DFT results

formula	symmetry	system	theory	remark	result
C2ScW	Pnma	(102)-oriented surface	RPBE	-	adsorption energy of H by RPBE -0.62 eV
KS5Sc3	P21/m	-	r2SCAN+rVV10	-	energy of formation -2.1 eV/atom
Li10Mg9Ta4O24	P1	-	r2SCAN meta-GGA	-	volume 9 Å³/atom
Ni7Pt	Fm-3m	-	r2SCAN meta-GGA	-	bulk modulus 206 GPa
Si2Zr	Cmcm	(130)-oriented surface	r2SCAN meta-GGA	-	surface energy 1.6 J/m2
NiPt5	Cmmm	neutral nickel monovacancy, Ni-rich	r2SCAN meta-GGA	-	defect formation energy 0.9 eV
Bi4KPtRh3Sr	Pm	(001)-oriented surface	r2SCAN+rVV10	-	surface energy 0.7 J/m2
Cu2In2IrPt3	Fmmm	-	r2SCAN meta-GGA	-	volume 15 Å³/atom
Al2CuF15In2	R-3c	-	r2SCAN+rVV10	the magnetic order is undecided	net moment 0.1 μB/atom
BBa2H7	P3m1	-	r2SCAN+rVV10	-	energy of formation -0.6 eV/atom
CoSbSe	Pmn21	-	r2SCAN+rVV10	-	net moment 0.0 μB/atom
La8S3SiTe4	R-3m	(01-12)-oriented surface	r2SCAN meta-GGA	-	adsorption energy of whole NH3 in r2SCAN -0.81 eV
Ir23La6Nd4	P-3m1	(0001)-oriented surface	RPBE	-	adsorption energy of O by RPBE -1.07 eV; adsorption energy of N by RPBE -0.63 eV; adsorption energy of N less that of O by RPBE 0.44 eV
CuO6PaSr2	P21/c	-	r2SCAN meta-GGA	-	density 6.47 g/cm³; energy above competing phases 71 meV/atom; cohesive energy 5.86 eV/atom
In3Nb4O8	P-6m2	-	r2SCAN+rVV10	-	density 6.49 g/cm³; cohesive energy 6.01 eV/atom; states at Fermi level 0.335 per eV per atom
Cl5HTi3	P31m	-	rev-vdW-DF2	-	net moment 0.0 μB/atom